formula & space group & theory & remark & energy of formation [eV per atom] \\
\hline
CaBaHf2O6 & Amm2 & r²SCAN & - & -3.69 \\
NbTe4 & P4/mcc & r²SCAN & doubtful: it includes the strain energy of another functional's geometry & -0.36 \\
ZnSnGe2O4 & I4mm & LDA & doubtful: it includes the strain energy of another functional's geometry & -1.39 \\
AgBiAsI & R3m & r2SCAN+D4 & - & -0.20 \\
K2CuFeF6 & P4/mmm & MS2 & doubtful: it includes the strain energy of another functional's geometry & -2.20 \\
ordered K0.4Na0.6I & I4/mmm & PBEsol & - & -1.48 \\
Hf4S7Se & P3m1 & LDA & doubtful: it includes the strain energy of another functional's geometry & -1.65 \\
Sn2WMoS8 & Pmm2 & PBE+D3(BJ) & - & -0.43 \\
WPF & P-6m2 & PET-MAD-S 1.6 (machine-learned potential) & doubtful: it includes the strain energy of another functional's geometry & -0.51 \\
MnCo3PbGe3 & R3 & MACE-MPA-0 (machine-learned potential) & - & 0.05 \\
LiAgSbNi3O8 & R3m & r²SCAN & doubtful: it includes the strain energy of another functional's geometry & -1.24 \\
GeZn2O3 & Cm & r2SCAN+rVV10 & doubtful: it includes the strain energy of another functional's geometry & -1.43 \\